A Nb_{Sc} center (next to 10 Al and 3 Cu) in Sc2PdCuAl4 in No. 38 (sublattice concentration 1/8) was studied in vdW-DF3-opt1 (remark: doubtful: it includes the strain energy of another functional's geometry), where its ΔE_sub equals 1.31 eV.

Within r²SCAN, a Ru_{Ta} center in rhombohedral Ba2BiTaO6 (sublattice concentration 1/4) is found to have a ΔE_sub of 7.23 eV.

A Pb_{Ba} center in BaTeS3 in No. 62 (sublattice concentration 1/8) was studied in SCAN+rVV10 (remark: doubtful: it includes the strain energy of another functional's geometry), where its ΔE_sub equals 4.58 eV.

Within HSE06, P substituting for Sb in Zr5Sb3As in P63/mcm (1 in 12) is found to have a ΔE_sub of -0.31 eV.

A B_{Si} center in Cu2ZnSiSe4 in No. 31 (sublattice concentration 1/4) was studied in SevenNet-l3i5 (machine-learned potential), where its ΔE_sub equals 1.10 eV.

Within SevenNet-0 (machine-learned potential), an In_{Pd} center in TiPd in No. 123 (sublattice concentration 1/16) is found to have a ΔE_sub of 0.89 eV.

Mo substituting for Nb in TaNb2C2 in R-3m (1 in 14) was studied in vdW-DF2 (remark: doubtful: it includes the strain energy of another functional's geometry), where its ΔE_sub equals 0.86 eV.

Within GGA-PBEsol, a Hf_{Sc} center in Sc2FeCo3 in No. 166 (sublattice concentration 1/8) is found to have a ΔE_sub of -0.13 eV.